{"compound": "gaseous ZnH(NiPr2)", "system": "name: (diisopropylamido)hydridozinc", "method": "ωB97X-D3(BJ)", "Zn partial atomic charge (Hirshfeld) [e]": 0.40, "Hirshfeld charge of the lone H atom attached to the central Zn atom [e]": -0.17, "Hirshfeld charge on the diisopropylamido ligand [e]": -0.23}